First-principles data

Pt3TeS3Se2 (P3m1) / HSE06+D3(BJ) / volume: 18 Å³/atom
CaCuPtSi2 (I-4m2), +1.2% biaxial strain in the (001) plane / LDA / density of states within about 0.2 eV of the Fermi level: 0.443 states/eV per atom
Y2Ag3 (I4/mmm, tetragonal) / HISS / density of states within about 0.2 eV of the Fermi level: 0.488 states/eV per atom
ordered K0.5Na0.5ZrO3 (Cm, monoclinic) / rev-vdW-DF2 / formation energy: -2.7 eV/atom